Simulation summary

| Compound | Symmetry | Case | Theory | Remark | Result |
|---|---|---|---|---|---|
| Co$_{3}$Pt$_{6}$Ni$_{2}$Pd | P$\bar{1}$, No. 2 | - | DFT (LDA) | - | D(E) averaged from about 0.4 eV below to about 0.4 eV above E$_{F}$ 1.326 states/eV per atom; spin polarization near E$_{F}$ -54.39 %; largest atomic spin magnetic moment 1.876 Bohr magnetons |
| Ca$_{2}$Y$_{4}$SO$_{7}$ | R3m, No. 160 | lattice parameters set to Ca$_{2}$In$_{4}$SO$_{7}$ values | GW (G0W0@r²SCAN) | - | calculated E$_{g}$^dir 5.414 eV |
| FeCo$_{4}$Mn | P6/mmm, No. 191 | [0001] axis strained by +2.4%, remaining dimensions unchanged | OFR2 | doubtful | magnetic moment 0.71 μB per atom |
| MoMnIrSi | Imm2, No. 44 | - | AM05 | doubtful | D(E) averaged from about 0.4 eV below to about 0.4 eV above E$_{F}$ 0.410 states/eV per atom; spin polarization near E$_{F}$ 26.85 %; largest atomic spin magnetic moment 2.589 Bohr magnetons |